Computed values

The reaction GeCl4(g) + H* → GeCl3* + HCl(g) (exchange with a surface group; the two bonds swap partners) at a surface Si atom on hydrogen-terminated Si(001)-2×1 surface (surface cell area 2.36 nm²) was studied in r2SCAN+rVV10, where its length of the newly formed Ge-Si bond in the product equals 2.39 Å.
The reaction GeH4(g) + H* → GeH3* + H2(g) (exchange with a surface group; the molecule's Ge atom gives one of its own H atoms to the leaving group, and takes the surface's) at a surface Si atom on H-covered Si(001)-(2×1) whose reaction site has one Ge atom directly underneath (surface cell area 2.36 nm²) was studied in r2SCAN+rVV10, where its length of the newly formed Ge-Si bond in the product equals 2.37 Å and its length of the newly formed Ge-H bond in the product equals 1.53 Å.
Within r2SCAN+rVV10, the reaction GeH4(g) → GeH3* + H* (dissociative adsorption) at the two atoms of one dimer (bare Si and bare Si) on clean Si(001)-2×1 having a lone phosphorus atom in the subsurface position just under the site (surface cell area 2.36 nm²) is found to have a length of the newly formed Ge-Si bond in the product of 2.37 Å and a length of the newly formed H-Si bond in the product of 1.49 Å.
The reaction GeH4(g) → GeH3* + H* (dissociative adsorption) at the two atoms of one dimer (bare Si and bare Si) on clean Si(001)-2×1, with one As atom just under the site (2.36 nm² cell) was studied in r2SCAN+rVV10, where its length of the newly formed Ge-Si bond in the product equals 2.37 Å and its length of the newly formed H-Si bond in the product equals 1.49 Å.